{"compound": "Sn₂MnTe₄", "space_group": "C2/m", "system": "(100) facet, 13.5 Å film", "method": "GGA-PBEsol", "density of states N(E) averaged over approximately EF ± 0.2 eV [states/eV per atom]": 0.420, "spin polarization near EF [%]": 28.70, "largest atomic spin magnetic moment [μB]": 3.690}
{"compound": "TaW₆", "space_group": "R3̄", "system": "(101̄0) facet, 10.3 Å film", "method": "r²SCAN", "density of states N(E) averaged over approximately EF ± 0.2 eV [states/eV per atom]": 0.632}
{"compound": "IrCo2NiGa4", "space_group": "R-3m", "system": "(11-20) surface, 4.1 Å film", "method": "r²SCAN", "density of states N(E) averaged over approximately EF ± 0.2 eV [states/eV per atom]": 0.478, "largest atomic spin magnetic moment [μB]": 1.678}
{"compound": "Ti₅CN₄", "space_group": "I4/mmm", "system": "(110) facet, 4.2 Å film", "method": "r²SCAN", "density of states N(E) averaged over approximately EF ± 0.2 eV [states/eV per atom]": 0.473}
{"compound": "Ca₂AgGaN", "space_group": "P2₁/m", "system": "(010) facet, 7.2 Å film", "method": "r²SCAN", "density of states N(E) averaged over approximately EF ± 0.2 eV [states/eV per atom]": 0.330}
{"compound": "YAuSi", "space_group": "Pnma", "system": "(001) facet, 15.4 Å film", "method": "r²SCAN", "density of states N(E) averaged over approximately EF ± 0.2 eV [states/eV per atom]": 0.500}
{"compound": "Ca₃CuIn₃Si₂", "space_group": "P6̄2m", "method": "LDA", "density of states N(E) averaged over approximately EF ± 0.2 eV [states/eV per atom]": 0.257}
{"compound": "Sr₄Mg₃", "space_group": "I4/mmm", "system": "(110) facet, 8.6 Å film", "method": "r2SCAN+D3(BJ)-ATM+SOC", "density of states N(E) averaged over approximately EF ± 0.2 eV [states/eV per atom]": 0.894}
{"compound": "Ti₅TaCo₆", "space_group": "Cmmm", "system": "(010) facet, 12.5 Å film", "method": "r2SCAN+rVV10", "remark": "doubtful", "density of states N(E) averaged over approximately EF ± 0.2 eV [states/eV per atom]": 0.670, "spin polarization near EF [%]": 45.41, "largest atomic spin magnetic moment [μB]": 1.426}
{"compound": "MgFe₄Sn₆", "space_group": "I4̄2m", "system": "(001) facet, 9.5 Å film", "method": "BEEF-vdW", "density of states N(E) averaged over approximately EF ± 0.2 eV [states/eV per atom]": 0.824, "largest atomic spin magnetic moment [μB]": 2.314}
{"compound": "GeSbTe₃", "space_group": "R3m", "system": "two-dimensional crystal, 3 layers", "method": "rVV10", "density of states N(E) averaged over approximately EF ± 0.2 eV [states/eV per atom]": 0.636}
{"compound": "In3Se2S2", "space_group": "C2/m", "system": "(001) surface, 13.3 Å film", "method": "r²SCAN", "density of states N(E) averaged over approximately EF ± 0.2 eV [states/eV per atom]": 0.195}
{"compound": "HoCo2Si2", "space_group": "I4/mmm", "method": "HSE", "density of states N(E) averaged over approximately EF ± 0.2 eV [states/eV per atom]": 0.230, "spin polarization near EF [%]": 2.33, "largest atomic spin magnetic moment [μB]": 4.038}
{"compound": "SnSi₃C", "space_group": "Imm2", "system": "(010) facet, 7.5 Å film", "method": "r²SCAN", "density of states N(E) averaged over approximately EF ± 0.2 eV [states/eV per atom]": 0.155}
{"compound": "HfAsP", "space_group": "P4/nmm", "system": "(100) facet, 7.2 Å film", "method": "r2SCAN+SOC", "remark": "doubtful", "density of states N(E) averaged over approximately EF ± 0.2 eV [states/eV per atom]": 0.498}
{"compound": "TaNb₂Co₉", "system": "slab model of the (0001) surface, about 12 Å thick (on the ordered crystal's own axes), with Ir for the outermost Co", "method": "GGA-PBEsol", "density of states N(E) averaged over approximately EF ± 0.2 eV [states/eV per atom]": 1.076}